RPBE predicts that CO adsorbed on bare Ni(100) (coverage 1.04 per nm², intact) (remark: the same calculation in r2SCAN+rVV10 missed its lab check) has an adsorption energy (negative if bound) of -1.50 eV.
BEEF-vdW on rev-vdW-DF2 geometries predicts that an ordered monolayer of C6H6O (R-OH → RO* + ½ H2, R = phenyl) on (100) face of bare copper (3.94 molecules per nm², 2 per cell) (remark: this kind of calculation missed its lab check; such changes were mostly too negative) has a change in work function on coating of -0.37 eV.
HSE gives the silicon-carbon pair (SiAl–CAl) in α-Al₂O₃ (charge +1, spin 1/2, about C3 symmetry, nucleus: Al with 6 O at 1.84 to 1.97 Å, 2.84 Å from the atom with the most spin, mean of 3 alike) (remark: the isotropic part lacks core polarization) an isotropic ²⁷Al hyperfine coupling a of 2.55 MHz and an axial ²⁷Al hyperfine coupling b (A∥ = a + 2b) of 0.96 MHz.
one-shot HSE06 on r2SCAN+rVV10 orbitals and geometries predicts that a free-standing (010) film of 6 cation layers cut from polar orthorhombic (Pca21) Hf0.5Zr0.5O2 (polar axis c, Hf and Zr in alternate planes, 2×1 cell, bare, doped with 2 N for O and 1 O vacancy per 53 Å² cell, dopants in the outermost cation layer) (remark: not checked against measurements; the k-mesh can miss a band edge) has an ionisation energy (face near the dopants) of 7.86 eV, an ionisation energy (far face) of 8.53 eV, an electron affinity (face near the dopants) of 3.05 eV, an electron affinity (far face) of 3.72 eV and a theoretical band gap (counting any surface states) of 4.81 eV.
r²SCAN gives an O atom (bonded to 2 Ga and 2 Zn; 3.02 Å from the defect) at an O vacancy with one H 2.4 Å away (charge -1; as H on metal; the missing O was bonded to 1 Ga and 2 Zn; the metals nearest to the vacant site are Ga at 1.4 Å, Zn at 1.6 Å, Zn at 1.7 Å, Ga at 3.3 Å and Ga at 3.4 Å) in amorphous oxide of Ga and Zn in the atomic ratio 1:1 (remark: such values missed their lab check; a learned potential made the glass; metals trap two of the electrons) a quadrupole coupling C_Q of ¹⁷O of -3.32 MHz and a field-gradient asymmetry η of 0.57.
HSE06 on r2SCAN geometries gives an In atom (bonded to 5 O; 2.33 Å from the defect) at an O vacancy (charge +2; the missing O was bonded to 2 In and 1 Zn; nearest metals Zn at 2.3 Å, In at 2.3 Å, In at 2.8 Å, In at 3.1 Å and In at 3.2 Å) in amorphous phase of In-Ga-Zn-O with 2:1:3 cation stoichiometry (remark: such values missed their lab check, which had only other elements; a learned potential made the glass; the sign means little, as η is near 1) a quadrupole coupling C_Q of ¹¹⁵In of -208 MHz.
optB86b-vdW on r2SCAN geometries predicts that ruthenium diffusion via vacancies in orthorhombic RhSi [Pnma] (on Rh's site, paired with a vacancy of Rh, axes b < a < c, rich limits set by the pure elements or spontaneous vacancies, ignoring other compounds) (remark: the same calculation in r2SCAN missed its lab check; diffusion in real samples may be far faster) has an activation energy of diffusion with equilibrium vacancies (Rh-rich) of 5.41 eV and an activation energy of diffusion with equilibrium vacancies (Si-rich) of 3.84 eV.
LDA on r2SCAN+rVV10 geometries predicts that a shorted Hf₀.₅Zr₀.₅O₂-based FeCAP (Pca21 phase, (001) orientation) with CoSi₂(001) electrodes terminated by silicon (8 cation planes thick, ordered alloy, fluorite-type CoSi2 strained to fit the film, abrupt single-domain model, polarization counted from cubic fluorite, with 1/2 O removed for each outermost cation at its top interface, polarized toward the top interface) (remark: not checked against measurements; the electrode is strained by up to 5.1%) has an out-of-plane electric field in the film (negative if it opposes the polarization) of -0.7 MV/cm.
r²SCAN predicts that the oxygen-silicon pair (Oᵢ–Si(In)) in bixbyite In₂O₃ (charge +1, C1 symmetry, further mode above the host's phonon bands: the only one, largest on an O with 3 In as neighbours) has a harmonic wavenumber of 651 cm-1.
RPBE//r2SCAN+rVV10 predicts that the removal of one surface atom as GaCl3(g) on restructured amorphous InGaZnO₄ surface bearing OH groups following uptake of 5.2 HCl per nm² (1.16 nm² cell) (remark: not checked against measurements; a rebuilt layer, which a real surface needn't reach; an upper bound; one patch of a glass that a learned potential made) has a removal energy (at the easiest site found, with any ligands taken from the surface) of 2.05 eV.
LAK on r2SCAN geometries predicts that an O atom (bonded to 3 In; 2.98 Å from the defect) at an O vacancy holding one H (charge +1; as H on metal; the missing O was bonded to 2 In and 2 Zn; nearest metals Zn at 1.9 Å, In at 2.3 Å, Zn at 2.6 Å, In at 2.7 Å and Zn at 3.1 Å) in amorphous oxide of In and Zn in the atomic ratio 1:2 (remark: such values missed their lab check; a learned potential made the glass) has a quadrupole coupling C_Q of ¹⁷O of 4.21 MHz.
rev-vdW-DF2 gives the band of the Co-S stretch of S bonded to C and three Co (mixed with the skeletal bend at S bonded to C and three Co; skeletal bend at Co bonded to 9 Co and S; the higher in wavenumber of 2 such; one mode per cell) at the reacting site after the step EtSH → SEt* + H* (EtSH dissociates at a bond to H) on clean (0001) surface of cobalt (0.8 nm² cell) (remark: the product may have lower forms) a mean length of the stretching bonds of 2.192 Å.
r²SCAN gives a Ga atom (bonded to 4 O; 3.62 Å from the defect) at an O vacancy holding one H (charge +1; as H on metal; the missing O was bonded to 3 Ga; nearest metals Ga at 1.9 Å, Ga at 2.0 Å, Ga at 2.4 Å, Ga at 2.8 Å and Ga at 3.6 Å) in amorphous-phase Ga₂O₃ (remark: such values missed their lab check; a learned potential made the glass) a quadrupole coupling C_Q of ⁷¹Ga of 31.4 MHz and a field-gradient asymmetry η of 0.79.
LAK with a full core hole on r2SCAN geometries predicts that an O atom (of a hydroxyl; neighbours Ga at 1.87 Å (which has 5 O), In at 2.19 Å (6 O); H at 1.040 Å; 1.04 Å from the defect) at interstitial H (charge +1; as a hydroxyl; nearest metals Ga at 2.3 Å, Ga at 2.5 Å, In at 2.5 Å, Ga at 2.6 Å and Ga at 3.0 Å) in amorphous In-Ga oxide (In:Ga = 1:5) (remark: such values missed their lab check; a learned potential made the glass) has a shift of the onset of the O K-edge absorption (relative to the same atom without the defect) of 0.61 eV and a shift of the centroid of the O K-edge absorption (relative to the same atom without the defect) of 1.18 eV.
r2SCAN on HSE06 geometries gives the phosphorus-phosphorus pair (PIn–PIn) in zinc-blende InP [F4̄3m] (charge -1, spin 1/2, about C1 symmetry, nucleus: P with 3 P at 2.22 to 2.26 Å, part of the defect, 4.81 Å from the atom with the most spin) (remark: this charge is never the stable one; rough, as it's sensitive to the k-mesh; the isotropic part lacks core polarization) an isotropic ³¹P hyperfine coupling a of -6.80 MHz and an axial ³¹P hyperfine coupling b (A∥ = a + 2b) of 3.16 MHz.
r²SCAN predicts that tetragonal (P42/nmc) HfO2 with Al on 9.38% of the cation sites and V on 9.38% of the cation sites (stress-free, one quasi-random Hf26Al3V3O64 cell) (remark: not checked against measurements; the tetragonal cell is distorted, and is tetragonal only on average) has a shortest edge of the pseudocubic cell of 5.006 Å, a middle edge of the pseudocubic cell of 5.040 Å and a longest edge of the pseudocubic cell of 5.277 Å.
harmonic transition-state theory on r2SCAN+rVV10//rev-vdW-DF2 predicts that the reaction MoCp2Cl2* → MoCpCl2* + (Cp)* on Mo(110) precovered with 14.3 Al per nm² (1.75 nm² cell) (remark: the same calculation in rev-vdW-DF2 missed its lab check on clean surfaces' barriers; only an estimate, as no saddle converged; may be too fast, as any rise to the separated fragments isn't counted) has a log10 of the forward rate constant in s⁻¹ (200 °C) of 4.2, a log10 of the forward rate constant in s⁻¹ (300 °C) of 5.7, a log10 of the forward rate constant in s⁻¹ (400 °C) of 6.7 and a log10 of the reaction probability per collision from the gas (300 °C) of 0.0.
r²SCAN gives an In atom (bonded to 6 O; 3.70 Å from the defect) at an O vacancy holding one H (charge -1; as H on metal; the missing O was bonded to 3 In and 1 Zn; nearest metals In at 2.1 Å, In at 2.1 Å, Zn at 2.2 Å, In at 2.6 Å and Zn at 3.7 Å) in amorphous In-Ga-Zn oxide (In:Ga:Zn = 10:1:1) (remark: such values missed their lab check, which had only other elements; a learned potential made the glass; it may ionize in a larger cell; metals trap two of the electrons, and in HSE06 such forms are almost never as stable as charge +1) a quadrupole coupling C_Q of ¹¹⁵In of -101 MHz and a field-gradient asymmetry η of 0.43.
LAK on r2SCAN geometries gives an O atom (neighbours Zn at 1.84 Å (which has 3 O), Zn at 1.89 Å (4 O), In at 2.07 Å (5 O); 2.65 Å from the defect) at an O vacancy (charge 0; the missing O was bonded to 3 In and 1 Zn; nearest metals In at 1.8 Å, In at 2.1 Å, Zn at 2.4 Å, In at 2.4 Å and Ga at 2.9 Å) in amorphous phase of In-Ga-Zn-O with 3:1:1 cation stoichiometry (remark: such values missed their lab check; a learned potential made the glass) a quadrupole coupling C_Q of ¹⁷O of 4.72 MHz and a field-gradient asymmetry η of 0.15.
RPBE ΔSCF on r2SCAN+rVV10 geometries gives a surface Ni atom (bonded to 5 Si, and to Cl and Nb of the adsorbate; 0.3 Å above the adsorbate-free surface's top heavy atom) beside reacted NbCl5 (split into Cl3Nb (on Ni and Si), Cl (on Si) and Cl (on Ni and Si)) on bare NiSi (010) substrate (Pnma axes, b < a, c) (coverage 0.89 per nm²) (remark: its lab check passed, but had no case like this; the thin slab distorts; the surface is metastable, as it has a lower form; other products may be lower) a core-level Ni 2p3/2 binding-energy shift (relative to the substrate's own line) of -0.90 eV.
rev-vdW-DF2 predicts that the reaction 2 Co(s) + B2H6(g) → 2 CoB(s) + 3 H2(g) (remark: not checked against measurements) has an electronic reaction energy of -1.73 eV, a reaction free energy with each gas at 1 bar (200 °C) of -3.04 eV, a reaction free energy with each gas at 1 bar (300 °C) of -3.24 eV and a reaction free energy with each gas at 1 bar (400 °C) of -3.45 eV.
r2SCAN + Landauer transport predicts that H at the Σ3 (111) symmetric tilt boundary about [11̄0] in bcc W (interstitial, 5.75 solute atoms per nm²) (remark: this method missed its lab check on pure metals' clean boundaries; may not be converged) has a specific resistance added to the clean boundary's of 0.050 fΩ m², a specific resistance of 1.52 fΩ m², a mean electron reflection probability of 56.3 % and a Landauer conductance per area of 0.3696 ×10¹⁵ S/m².
PBEsol ΔSCF on HSE06 geometries predicts that an O atom (bonded to 1 O at 1.42 Å and 2 In at 2.20 to 2.22 Å; 3.6 Å from the defect's centre; 3.1 Å into the amorphous In2O3 from the interface) at an In vacancy with added 3 H (charge +6; 3.0 Å into the amorphous In2O3 from the interface) in a stack of amorphous HfO2 on amorphous In2O3 (remark: atoms' shifts narrowly missed their lab check; one small model of the interface; includes a wider rearrangement of the stack; an unsure alignment) has a core-level O 1s binding-energy shift (relative to the same atom without the defect) of 3.29 eV, an initial-state part of the O 1s shift (relative to the same atom without the defect) of 2.98 eV and a final-state (screening) part of the O 1s shift (relative to the same atom without the defect) of 0.31 eV.
r2SCAN on HSE06 geometries gives the magnesium-hafnium pair (MgZr–HfZr) in monoclinic O₂Zr [P2₁/c] (charge -1, spin 1/2, about C1 symmetry, nucleus: Zr with 7 O at 2.05 to 2.26 Å, 4.73 Å from the atom with the most spin) (remark: this charge is never the stable one) a quadrupole coupling eQVzz/h of ⁹¹Zr of -25.1 MHz and a net spin on the atom (in its Voronoi cell) of 0.001 electrons.